Calculated properties

crystal	symmetry	theory	remark	formation energy [eV/atom]
Ca2TiSnO6	Amm2	LAK	doubtful: it includes the strain energy of another functional's geometry	-2.92
ordered PbSi0.5Ge1.5	Cm	SCAN	doubtful: it includes the strain energy of another functional's geometry	0.17
Th3Au4	R-3	r2SCAN+SOC	doubtful: it includes the strain energy of another functional's geometry	-0.77
YAu2Si2	I4/mmm	vdW-DF2	doubtful: it includes the strain energy of another functional's geometry	-0.21
Pt2SeTe3	C2/m	PBEsol	-	-0.40
Mn3Pd4O6F6	I-43m	PBE+U	-	-1.46
WNbCN	Pm	TPSS	doubtful: it includes the strain energy of another functional's geometry	-0.33
RuNiPt2	P4/mmm	PET-OMat-S (machine-learned potential)	-	0.06